According to r2SCAN, Ca on Ga's site next to a vacancy of Ga in β-Ga2O3 [C2/m] (on the Ga site with 4 O neighbours at a mean 1.84 Å and the Ga site with 4 O neighbours at a mean 1.84 Å, net spin 4 μB at charge +2 and 3 μB at charge +1, in a metastable form at charge +1) (remark: it has rearranged away from the named sites; one charge is never the lowest (negative U); the same atoms are lower as another defect; the spin is unsure; the carrier changes its orbital on the way; one charge would lose its carrier to a band; a real capture probably passes through an excited state; from an extrapolated curve; such barriers missed their lab check, and real ones can be far lower) has a classical electron trapping barrier from configuration-coordinate potential energy curves, defect charge +2 before capture of 1.90 eV and an electron capture barrier from Marcus theory (initial charge state +2) of 1.73 eV.
According to HISS, a Ru(In) center in bixbyite indium oxide [Ia-3] (In sublattice position coordinated by 6 O atoms, mean separation 2.18 Å, total spin magnetization 3 μB (charge state +2), 2 μB (charge state +1)) (remark: the host also self-traps holes; such barriers missed their lab check, and real ones can be far lower) has a classical barrier for hole capture at charge state +1 (configuration-coordinate diagram) of 0.17 eV and a Marcus barrier for hole capture in charge state +1 of 0.15 eV.
According to HSE06, a B(C) center in 3C-silicon carbide (total magnetic moment 2 μB for q = +1 and 1 μB for q = 0) (remark: from an extrapolated curve; such barriers missed their lab check, and real ones can be far lower) has a classical electron trapping barrier from configuration-coordinate potential energy curves, defect charge +1 before capture of 1.65 eV, an electron capture barrier from Marcus theory (initial charge state +1) of 2.19 eV, a classical barrier for hole capture at charge state 0 (configuration-coordinate diagram) of 0.02 eV and a Marcus barrier for hole capture in charge state 0 of 0.02 eV.
At the DD-r²SCAN level, In(Zn)–Va(O) in ZnO (zinc oxide) (spin-polarized, total moment 0 μB at charge state +3 and 1 μB at charge state +2, not the lowest-energy structure but a metastable one at charge state +2) (remark: one charge is never the lowest (negative U); the pair isn't bound at some charges; one vibration describes it poorly; from an extrapolated curve; such barriers missed their lab check, and real ones can be far lower) shows a classical electron trapping barrier from configuration-coordinate potential energy curves, defect charge +3 before capture of 0.26 eV, an electron capture barrier from Marcus theory (initial charge state +3) of 0.05 eV and a Marcus barrier for hole capture in charge state +2 of 0.00 eV.